First-principles data

| Crystal | Space group | Theory | Remark | Result |
|---|---|---|---|---|
| VCo2Zn | Fm-3m | PBE | - | cell volume per atom 11.8 Å3/atom |
| orthorhombic titanium nitride fluoride | Pmmn, no. 59 | HSE06 | - | calculated band-gap energy 1.72 eV |
| triclinic Na₈Sr₃MgNi₄F₂₄ | P1, no. 1 | r2SCAN+U | the magnetic order is undecided | net magnetic moment μ 0.20 μ_B/atom |
| tetragonal Li₂MgZn₂ | P4₁2₁2, no. 92 | r²SCAN | - | ΔHf -0.11 eV/atom |